Computed values

compound; space group; theory; result
CuRu₂Mo; I4/mmm; DFT (PBEsol); "density 11.18 g/cm³; mean distance to the nearest neighbour 2.639 Å; lattice constant a 3.867 Å; lattice constant c 7.182 Å; mean distance from the Ru site to its 12 nearest neighbours 2.671 Å"
Au₃Pd; Fmmm; HSE06 hybrid DFT; volume 16.8 Å³/atom
ordered Ba₀.₇₅Ca₀.₂₅; Cmmm; r2SCAN meta-GGA; resistivity at 300 K 52.4 μΩ cm
VGaO₄; I4̄; PET-MAD-S 1.6 (machine-learned potential); lowest optical phonon at the zone centre (negative if imaginary) 91.70 cm⁻¹